DFT results

Task: estimate the DFT-PBEsol result for ordered Sr0.75Ca0.25S (Pm-3m).
Answer: highest zone-center phonon frequency of the computed cell 232.1 cm-1, Hill-averaged Poisson ratio 0.232, longitudinal acoustic velocity (polycrystalline average) 5.430 km s⁻¹, polycrystalline transverse sound velocity 3.208 km s⁻¹ and elastic Debye temperature θD 359.0 K

Task: estimate the DFT (r2SCAN) result for PSbSiZn (Cc) (+0.75% (001) biaxial strain).
Answer: V/N 23.0 Å³ per atom